Calculated properties

* ScVO4 (C2/c), Ru substituting for V, 1 in 4: DD-r2SCANH calculated gap between filled and empty levels 2.099 eV, net spin moment of the cell 1 μB, largest spin moment on one atom 0.675 μB
* YRh₂B₂C (I4/mmm), (100) facet, 9.4 Å slab: r²SCAN density of states within about 0.2 eV of the Fermi level 0.272 states/eV per atom
* In4Ga4Se7Te (P1), Cd substituting for In (site 1 of 4), 1 in 8: HSE06+D3(BJ) calculated widest gap near the Fermi level 0.584 eV, calculated gap between filled and empty levels 0.000 eV
* FePd₂O₆ (P-31m): HSE magnetic moment 0.22 μB per atom
* IrCuIn₄ (Fmmm), Fe dopant on a Cu site, substitution level 1/4: GGA-PBEsol substitution energy 0.39 eV
* NbCrP (P31m), Cl dopant on a P site (next to 6 Cr and 3 Nb), substitution level 1/9: DFT-LDA (remark: doubtful: it includes the strain energy of another functional's geometry) substitution energy 3.65 eV
* EuPdGe₃ (I4mm), (100) facet, 6.6 Å slab: r²SCAN calculated band gap 0.00 eV
* ZrPtIn (F-43m), Co dopant on a Pt site, substitution level 1/8: HSE substitution energy 2.71 eV